First-principles data

At the HSE06 hybrid DFT level, a complex of an O vacancy and the H interstitial (V_O–H_i) in monoclinic HfO2 (on the O site with 3 Hf neighbours at a mean 2.08 Å, net spin 0 μB at charge +1 and 1 μB at charge 0) (remark: one charge is never the lowest (negative U); such values missed their lab check) shows a relaxation energy in charge state +1, from the equilibrium geometry of charge state 0 of 0.96 eV, a HR factor, q = +1, starting at the q = 0 geometry of 25, a ħΩ (charge +1, +1/0 configuration coordinate) of 32 meV and a ħΩ (charge 0, +1/0 configuration coordinate) of 29 meV.

According to TASK on r²SCAN+rVV10 geometries, a shorted capacitor of polar (Pca21) Hf0.5Zr0.5O2 (111) between Ir(111) electrodes (6 cation planes thick, ordered alloy, fcc Ir strained to fit the film, abrupt single-domain model, polarization counted from cubic fluorite, with 1/2 O removed for each outermost cation at its top interface, polarized away from the top interface) (remark: not checked against measurements) has an out-of-plane electric field E_z inside the film (negative if antiparallel to P) of 2.2 MV/cm.

According to rev-vdW-DF2, an ordered monolayer of the thiol C6HF5S (R-SH → RS* + ½ H2, R = pentafluorophenyl) on bare Ag(111) (3.47 molecules per nm², 2 per cell) (remark: without the metal adatoms that real thiolates bind) has an average number of bonds to the surface of 3 per molecule and a mean bond length between adsorbate S and surface Ag of 2.65 Å.

According to PBEsol (partly with r²SCAN force constants) + T-matrix and Boltzmann transport, Cu substituting for Si (CuSi) in 4H-SiC (4H polytype, hexagonal (h) Si site, charge -2, 1 unpaired electron, no free-carrier scattering, 1e20 defects/cm³) (remark: the same calculation in r2SCAN missed its lab check on dopants that give free carriers; the defect's scattering is probably a little low; leaves out scattering by the defect's spin or reorientation; rough, as its electronic state depends on the k-points; sensitive to a small gap between the defect's levels) has a mean phonon-defect scattering rate τ⁻¹ at a frequency of 2 THz of 1.6 ns⁻¹, a mean phonon-defect scattering rate τ⁻¹ at a frequency of 3 THz of 12 ns⁻¹, a mean phonon-defect scattering rate τ⁻¹ at a frequency of 4 THz of 180 ns⁻¹, a mean phonon-defect scattering rate τ⁻¹ at a frequency of 6 THz of 210 ns⁻¹, a mean phonon-defect scattering rate τ⁻¹ at a frequency of 8 THz of 140 ns⁻¹ and a mean phonon-defect scattering rate τ⁻¹ at a frequency of 12 THz of 120 ns⁻¹.

At the LC-ωPBE-D3(BJ)/SMD//B3LYP-D4 level, the cleavage of the Si–N bond of the silicon nitride cluster model Si(NH2)2(OH)-NHSiH3 by HF in aqueous solution (4 further explicit waters, etchant at 1 mol/L, associative path) (remark: this method missed its lab check; the change with temperature is unreliable; probably overstates the barrier, as another protonated group would leave first; ωB97M-V's Si-N barriers are far below those from measured etch rates) shows a log10 of the reaction rate per bond in 1/s from the Eyring equation at 80 °C with 1 M etchant of 5.2.

According to r2SCAN meta-GGA, an O atom (bonded to 2 Hf at 1.99 to 2.21 Å and 2 Zr at 2.12 to 2.65 Å; 2.7 Å from the defect's centre; 4.0 Å into the orthorhombic Hf0.5Zr0.5O2 from the electrode's outer plane that the polarization points towards) at H on O's site (1.9 Å into the orthorhombic Hf0.5Zr0.5O2 from the electrode's outer plane that the polarization points towards) in a stack of orthorhombic Hf0.5Zr0.5O2 thin film between (111)-oriented TiN electrodes, with 5.6 additional oxygen atoms per square nanometer (remark: one small model of the interface; the oxide has a head-to-head domain wall) has a Bader atomic charge Q_B(O) in the electronic ground state of -1.34 e and a number of electrons gained by the core-ionized atom in bands within ~1 eV of E_F of 0.00.

According to rev-vdW-DF2, the band of the bend of CH bonded to two C and Ru (mixed with the C-C stretch of CH bonded to two C and Ru; the highest in wavenumber of 6 such; 2 modes per cell) at the reacting site after the step O-H* + RuCpEt(CO)2 → O-Ru(C5H5)(CO)2* + C2H6 on (101) surface of α-cristobalite SiO2 with 4.9 Q³ silanols/nm² (1.6 nm² cell) (remark: not checked against measurements; the product may have lower forms) has a surface-normal component of the infrared intensity per cell of 6.2 km/mol.

According to HSE06-D3(BJ) on r²SCAN+rVV10 geometries, one O atom on free-standing monolayer h-BN with a Stone-Wales defect (the relaxed defect's two sides differ, and one is called the upper, where it lands from below) (remark: the atom heals the defect) has a calculated Γ-point energy gap E_g in a supercell with 72 sheet atoms of 5.15 eV.

According to CCSD(T)//ωB97X-D3(BJ), dissociative electron capture by Co(O2CH)2 in the gas phase giving Co(O2CH) + O2CH⁻ (remark: not checked against measurements) has a thermodynamic threshold energy at 0 K of 1.62 eV.

According to PW6B95-D3(BJ)//ωB97X-D3(BJ), the product complex of the gas-phase protolysis Al(CH3CH(CH3)O)(CH3)2 + CH3OH → Al(CH3O)(CH3)2 + CH3CH(CH3)OH (singlet) (remark: not checked against measurements) has an enthalpy relative to the separated reactants at 298 K of -86.2 kJ/mol.

At the r2SCAN meta-GGA level, an O atom (bonded to 1 In and 2 Ga; 2.92 Å from the defect) at an O vacancy (charge 0; the missing O was bonded to 1 In and 2 Ga; nearest metals Ga at 1.6 Å, In at 1.7 Å, Ga at 1.9 Å, Ga at 3.0 Å and Ga at 3.4 Å) in amorphous oxide of In and Ga in the atomic ratio 1:2 (remark: such values missed their lab check; a learned potential made the glass) shows a ¹⁷O quadrupolar coupling constant C_Q of 5.37 MHz and an asymmetry η_Q of the quadrupole coupling tensor of 0.21.

At the r2SCAN meta-GGA level, a missing nitrogen atom with 2 added hydrogen atoms near the Si(001)/Si3N4 interface (2.1 Å into the amorphous Si3N4 from interface 1) (remark: one site in one model; a metastable level in HSE06; the same calculation in HSE06 missed its lab check) shows an ε(+1/0) − E_VBM, Si of 0.19 eV.

According to LAK ΔSCF on r²SCAN geometries, an O atom (of a hydroxyl; neighbours In at 2.11 Å (which has 5 O), In at 2.12 Å (6 O); H at 0.973 Å; 0.97 Å from the defect) at interstitial H (charge +1; as a hydroxyl; nearest metals In at 2.7 Å, In at 2.7 Å, In at 2.8 Å, Ga at 3.0 Å and Ga at 3.4 Å) in amorphous oxide of In and Ga in the atomic ratio 1:1 (remark: a learned potential made the glass; without the cell's charged background, about 0.2 eV higher per unit of positive charge) has a ΔBE(O 1s) relative to the O mean in the defect-free film of 1.28 eV.

According to PBEsol with a finer k-mesh on r²SCAN+rVV10 geometries, a shorted capacitor of wurtzite Al0.67Sc0.33N (0001) between Al(111) electrodes (8 cation planes thick, ordered alloy with zigzag chains of the rarer cation, fcc Al strained to fit the film, abrupt single-domain model, polarized from bottom to top, with one N vacancy in the layer of cation plane 2 from the bottom, one per 55 Å², neutral cell) (remark: not checked against measurements; an electrode reconstructed) has a VFE (uncorrected, relative to N2 at 0 K) of 4.07 eV.

At the LAK on r²SCAN geometries level, an O atom (bonded to 3 In and 1 Ga; 3.46 Å from the defect) at an O vacancy (charge 0; the missing O was bonded to 2 Ga and 1 Zn; nearest metals Ga at 1.5 Å, Ga at 1.7 Å, Zn at 2.1 Å, Ga at 3.2 Å and In at 3.5 Å) in amorphous phase of In-Ga-Zn-O with 10:1:1 cation stoichiometry (remark: such values missed their lab check; a learned potential made the glass; it may ionize in a larger cell) shows a ¹⁷O quadrupolar coupling constant C_Q of 3.37 MHz.

According to PBE0-D3(BJ)/SMD//B3LYP-D4, the cleavage of the Si-N bond in Si(OH)F2-NHSiH3 (Si3N4 cluster model) by aqueous HF in the presence of H3PO4 (3 further explicit waters, etchant at 1 mol/L, its parts already together, an alternative to the lowest path found, associative path) (remark: this method missed its lab check; rough, as a constrained structure stands in for a saddle; ωB97M-V's Si-N barriers are far below those from measured etch rates) has a maximum Gibbs energy rise from the reactants or any minimum to a later transition state at 25 °C of 42.2 kJ/mol.

According to r²SCAN with semicore states, a Zn atom (bonded to 4 O at 1.91 to 1.97 Å) in amorphous phase of In-Ga-Zn-O with 1:2:1 cation stoichiometry (defect-free, quenched sample 6) (remark: such values missed their lab check; a learned potential made the glass; the sign means little, as η is near 1) has a ⁶⁷Zn quadrupole coupling constant (C_Q) of 15.8 MHz.

At the B3LYP-D4/C-PCM level, the 1st TS of Ti-O scission in TiO2 wet etching (etchant HF, water solvent, cluster model Ti(OH)3-OTi(OH)3) (4 further explicit waters, etchant at 1 mol/L, a path on which the metal first binds the new group; at this point: Ti-F forms) shows a r(Ti–O_leaving) of 1.896 Å, an imaginary frequency magnitude of 100 cm⁻¹, an interatomic distance r(Ti-F) for the developing bond of 2.814 Å and a bond angle between the attacking and departing groups of 77 °.

According to HISS, Mg substituting for Sc (MgSc) in C-type Sc2O3 (on the Sc site with 6 O neighbours at a mean 2.12 Å, net spin 2 μB at charge +1 and 1 μB at charge 0) (remark: the same atoms are lower as another defect; from an extrapolated curve; such values missed their lab check) has a relaxation energy in charge state +1, from the equilibrium geometry of charge state 0 of 1.39 eV and a HR factor, q = +1, starting at the q = 0 geometry of 28.

At the r2SCAN meta-GGA level, interstitial Cr (Cr_i) diffusion in GaP (path: the lowest for long-range travel, charge +1) (remark: not checked against measurements) shows a ΔP_min, lowest principal value of the transition-state elastic dipole tensor less the orientational average of the ground-state one (P > 0 for expansion) of 0.4 eV, an intermediate principal value of the saddle-point elastic dipole tensor relative to the orientation-averaged ground state (positive = expansive) of 4.3 eV and a ΔP_max, largest principal elastic dipole of the transition state after subtracting the orientation-averaged ground-state dipole (positive for dilatation of the crystal) of 4.3 eV.

At the r2SCAN meta-GGA level, an added Ta atom in a-Hf41Si11N48 (relaxed from the largest voids, mean over sites) (remark: a learned potential made the glass) shows a Bader partial charge of tantalum at rest, not at the saddle point of 1.46 e, a Bader volume of Ta at its equilibrium site of 14.9 Å^3, a μ(Ta) at the equilibrium site of 0 Bohr magnetons and a minimum interatomic distance to Ta at its resting site of 2.07 Å.

At the rev-vdW-DF2 level, an ordered monolayer of the carboxylic acid C13H23F3O2 (R-COOH → RCOO* + ½ H2, R = 12,12,12-trifluorododecyl) on unmodified nickel (111) (3.21 molecules per nm², 1 per cell) (remark: not checked against measurements) shows an energy change per molecule on reaction of the gas with the uncoated surface (negative if energy is released) of -1.77 eV, a ΔE_rxn per unit area (vs uncoated surface + gas, negative if exothermic) of -5.7 eV/nm² and a work function of the unfunctionalized surface of 5.38 eV.

At the rev-vdW-DF2 level, Zn in place of one Ti atom 2.2 Å below the TiN(100) surface shows a height of the zinc atom over the uppermost atoms of the pristine surface of -2.14 Å, a deviation of the zinc atom from the regular lattice position of 0.06 Å, a shortest Zn–N distance of 2.13 Å, a Bader effective charge of Zn of 1.10 e and a maximum host-atom displacement Δr_max of 0.08 Å.

At the r²SCAN+rVV10//rev-vdW-DF2 level, the dissociation of adsorbed Co(acac) into Co* and acac* on Co/Si-terminated CoSi2(110) (acac: acetylacetonate) (remark: the same calculation in rev-vdW-DF2 missed its lab check; the barrier may be too low, as DFT didn't follow the whole path) shows an energy barrier for the surface reaction from the adsorbed initial state of 0.72 eV.

According to ωB97X-D3(BJ) (ωB97X-V for some structures), the reactant complex of the gas-phase protolysis Ni(acac)2 + HCOOH → Ni(HCOO)(acac) + Hacac (triplet; Hacac: acetylacetone (enol), acac: acetylacetonate) (remark: a ground state's spin is unsure) has a relative entropy at 298 K and 1 bar (vs. separated reactants) of -171.7 J/(mol K).

At the HSE06 hybrid DFT level, Co substituting for Ti (CoTi) in rutile TiO2 (charge +2, spin 3/2, about Cs symmetry, nucleus: O with 3 Ti at 1.93 to 2.01 Å, 2.78 Å from the atom with the most spin) (remark: a lower, rearranged state exists) shows a l = 1 component of the spin population in the atom's PAW sphere of 0.036 electrons.

According to B2GP-PLYP-D3(BJ)//ωB97X-D3(BJ), the gas-phase dissociative electron attachment e⁻ + BMe2(dmae) → BMe2 + dmae⁻ (dmae: 2-dimethylaminoethoxo) (remark: not checked against measurements) has a thermodynamic threshold energy at 0 K of 4.13 eV.

According to HSE06 ΔSCF on r²SCAN geometries, an O atom (neighbours Ga at 1.89 Å (which has 5 O), In at 2.15 Å (5 O), In at 2.16 Å (6 O); 2.78 Å from the defect) at interstitial H (charge -1; as H on metal; nearest metals Zn at 1.9 Å, In at 1.9 Å, Zn at 2.1 Å, Zn at 2.2 Å and In at 3.4 Å) in amorphous In-Ga-Zn oxide (In:Ga:Zn = 2:1:3) (remark: not checked against measurements; a learned potential made the glass; usually not the lowest form at this charge; includes a lasting rearrangement of the glass; without the cell's charged background, about 0.2 eV higher per unit of positive charge) has a ΔBE(O 1s) relative to the O mean in the defect-free film of -0.65 eV.

At the ωB97M-V//r²SCAN+rVV10 level, Si2H6 on fluorinated β-Ga2O3(010) (2.9 terminal F and 8.7 bridging F per nm²) (coverage 0.73 per nm², reacted: split into SiH2F (with F from the surface, on O) and SiH4 (unbound), 1 Si-H and 1 Si-Si bonds opened and 1 Si-H bond formed) (remark: not checked against measurements; the surface is metastable, as it has a lower form; other products may be lower) shows an energy of reactive adsorption from the gas phase, negative for exothermic adsorption of -1.23 eV.

At the r²SCAN on HSE06 geometries level, a complex of N substituting for O and Ti substituting for Zr (NO–TiZr) in monoclinic ZrO2 (P2_1/c, monoclinic) (charge 0, spin 1/2, on the O site with 3 Zr at a mean 2.09 Å, about C1 symmetry, nucleus: O with 3 Zr at 2.03 to 2.18 Å, 2.82 Å from the atom with the most spin) (remark: this charge is never the stable one) shows an integrated spin magnetization in the atom's Voronoi volume of 0.032 electrons.

According to rev-vdW-DF2, SiI3OH* dissociation to SiI3* and OH* on the silicon-terminated hexagonal MoSi2(10-11) surface (remark: the surface itself rearranges) has a d_TS(O-Si), breaking bond of 1.74 Å, a rigid-slab imaginary frequency at the first-order saddle point, given as a positive number of 89 cm⁻¹, a net Bader charge of the adsorbate at the transition state of -0.24 e and a ZPE correction to E_a,fwd of -0.01 eV.

According to HSE06 hybrid DFT, interstitial C close to the interface of a nitrided SiO2 layer on 4H-SiC(11-20) (0.9 Å into the amorphous SiO2 from interface 2, bonded to 1 N at charge +2, bonded to 1 H + 1 O + 2 Si at charge -2) (remark: one site in one model; includes a wider rearrangement of the stack; the defect moves or rebonds away from this site; this method missed its lab check) has an effective electron correlation energy, U_eff, of the defect in charge state -1 of 0.71 eV.